We ran PBEsol+SOC on substitutional La on the U site (La_{U}) in UV₂ [Fd3̄m] (1 in 8) and found that its density of states within about 0.4 eV of the Fermi energy is 1.808 states/eV per atom.
We ran PBEsol+DMFT on substitutional Ag on the Cu site (Ag_{Cu}) (4-fold site) in MgCu₅O₈ [I4̄m2] (1 in 10) (remark: not the ground state) and found that its maximum PM-phase persistent d-shell moment is 0.584 μ_B and its largest instantaneous d-shell moment m_inst is 1.054 μ_B.
When Ti₃Zn₂O [P4₁32] is calculated with HSE06, the calculated bandgap is 0.0 eV.
When Zr substituting for W in 2H-WS2 [P63/mmc] (1 in 8) is calculated with r2SCAN+D3(BJ) (remark: doubtful), the net magnetic moment of the simulation cell (spin only) is 0.312 μ_B and the maximum spin magnetic moment on a single atom is 0.048 μ_B.
When the (010) CdSbO₂Cl surface [P2₁/m] (10.0 Å film) is calculated with LDA, the conduction band minimum below the vacuum level is 3.6 eV.
When substitutional Sn on the Sb site (Sn_{Sb}) in Al₅As₃Sb₂ [Cm] (1 in 6) is calculated with r2SCAN, the cell parameter a is 7.189 angstrom, the cell parameter along the b axis is 20.92 angstrom, the unit-cell edge length c is 4.096 angstrom, the mean dopant-site bond length (CN = 4) is 2.643 angstrom and the lattice volume change on a per-atom basis is -0.014 %.
We ran PBEsol on the (100) Sr₂Ti₂AsSbOF₂ surface [I4mm] (4.0 Å film) and found that its conduction band minimum below the vacuum level is 3.2 eV.
When the (101̄0) Na₃LuCl₆ surface [R3̄] (8.1 Å film) is calculated with PBEsol, the mean nearest-neighbor separation is 2.594 angstrom, the vertical distance between the film's topmost and bottommost nuclei is 7.384 angstrom and the minimum distance between any two atoms is 2.457 angstrom.